Simulation summary

formula & symmetry & system & functional & remark & result & measured \\
\hline
La2Rh4GaSn3 & P-4m2 & neutral Ga-on-La antisite, 30-atom cell & HSE06 & - & DOS near EF (about ±0.4 eV) 0.404 states/eV per atom & - \\
tetragonal RhZr4Ge & I422 & (100) surface, 6.5 Å thick & HSE06 & - & DOS near EF (about ±0.2 eV) 0.871 states/eV per atom & - \\
cubic Be3MnSe4 & P-43m & - & HSE06 & not the ground state & harmonic average of the effective mass of holes over crystal directions 0.446 m0; maximum local spin moment 4.438 μ_B; enthalpy of mixing ΔH_mix from the F-43m end members BeSe and MnSe 67.12 meV per atom & - \\
La2RhSn4 & Amm2 & (110) surface, 4.8 Å film & HSE06 & - & DOS near EF (about ±0.2 eV) 0.440 states/eV per atom & - \\
tetragonal Al2GaCo3 & P4/mmm & (110) surface, 8.0 Å thick & HSE06 & - & work function Φ 4.7 eV & - \\
rutile SnO2 & P42/mnm & Te_Sn defect, 1 in every 8 substituted & HSE06 & - & calculated largest gap near EF 1.781 eV; calculated ε(lowest unoccupied) − ε(highest occupied) 1.781 eV & undoped SnO2 (rutile, P42/mnm): band gap 3.62 eV (298 K) \\
monoclinic Ge5Si & C2/m & (001) surface, H-terminated 10.2 Å slab & GLLB-SC & - & calculated direct band gap 2.090 eV & - \\
BiO2 & C2/c & (110) surface, 15.4 Å film & PBEsol & - & γ_surf 0.9 J m-2 & - \\
Cd2HgZnS4 & P1 & neutral Cd vacancy (site 2 of 2), 32-atom cell & r2SCAN & - & mean outward relaxation of the nearest neighbours around the defect -0.173 Å; maximum host-atom displacement 0.229 Å & - \\
LiBr & - & (11-20) film, about 8 Å thick, with Cl for the outermost Br & PBEsol & - & mean nearest-neighbour distance 2.336 Å; out-of-plane distance between the outermost atoms 5.869 Å; dNN between a substituted site and the rest of the film 2.272 Å & - \\
cubic Co4RhTi & F-43m & V_Rh^0 defect, calculated in a cell of 24 atoms & PBEsol+DMFT & - & largest paramagnetic-state d-shell local moment at long times 0.600 μ_B; maximum short-time (τ = 0) d-shell moment 1.608 μ_B & - \\
ZnTeMoO6 & P21212 & - & optB88-vdW & - & calculated largest gap near EF 3.032 eV; calculated ε(lowest unoccupied) − ε(highest occupied) 3.032 eV & - \\
LaAuSn & F-43m & - & HSE06 & - & calculated direct band gap 0.875 eV & - \\
rhombohedral FrSbO3 & R-3 & P_O defect, 1 in every 18 substituted & r2SCAN & - & total magnetization of the cell 1 μ_B; maximum local spin moment 0.596 μ_B & - \\
tetragonal MoW2Ta3 & P4/mmm & (110) surface, 6.8 Å thick & vdW-DF-cx & - & DOS near EF (about ±0.2 eV) 0.981 states/eV per atom & - \\
tetragonal MoSc2O6 & P42/mnm & Sc_Mo^0 defect, calculated in a cell of 36 atoms & DD-r2SCANH & - & calculated largest gap near EF 1.728 eV; calculated ε(lowest unoccupied) − ε(highest occupied) 0.442 eV; total magnetization of the cell 3 μ_B; maximum local spin moment 0.683 μ_B & - \\
triclinic ordered Mg0.25Hg0.25Zn0.5Te0.5Se0.5 & P1 & - & PET-MAD-S 1.6+D3(BJ) (machine-learned potential) & - & mean atomic volume 28 Å³/atom & - \\
tetragonal PdBaGe3 & I4mm & (100) surface, 4.5 Å thick & r2SCAN+SOC & - & γ_surf 0.7 J m-2 & - \\
triclinic Nb2AlTiC4 & P-1 & V_C^0 defect (next to 1 Al, 3 Nb and 2 Ti), calculated in a cell of 32 atoms & LDA & - & DOS near EF (about ±0.4 eV) 0.272 states/eV per atom & - \\
orthorhombic ZnSn2O3 & Pmn21 & - & r2SCAN & - & me* 0.44 m0 & - \\
MoPd3 & R-3m & (11-20) surface, 4.1 Å film & PBEsol & - & work function Φ 4.7 eV & - \\
Ag2NiGaF8 & Cmmm & (010) surface, 3.7 Å film & r2SCAN & - & mean nearest-neighbour distance 1.964 Å; slab thickness between the outermost nuclei 2.432 Å; shortest interatomic distance d_min 1.894 Å & - \\
monoclinic MnSe2O5 & C2/c & (001) surface, 10.2 Å thick & PBEsol & - & magnetization M 0.6 Bohr magnetons per atom & - \\
tetragonal SnY5S4 & I4/m & - & r2SCAN & - & lattice parameter along the a axis 8.988 Å; lattice parameter c 5.704 Å & - \\